DFT results

- non-crystalline HfO₂ with 6.7 surface OH groups per square nanometer, reaction O-H* + HfCl4 → O-HfCl3* + HCl at a full inhibitor layer of butyltrihydroxysilane (bound by Si(nBu)(OH)3 + OH* → SiC4H11O3* + H2O; 4.2 per nm²), in-plane cell area 1.19 nm², pressure of the gas 10 Pa: transition-state theory on rev-vdW-DF2//r2SCAN+rVV10 (remark: not checked against measurements; an unconfirmed saddle; one patch of a glass that a learned potential made; other bonds change too; the reference layer relaxed to a lower form; with estimated vibrations) log10 of the net rate per site in s⁻¹ at 150 °C, ignoring competing reactions -10.8, log10 of the net rate per site in s⁻¹ at 250 °C, ignoring competing reactions -9.0, log10 of the net rate per site in s⁻¹ at 350 °C, ignoring competing reactions -7.7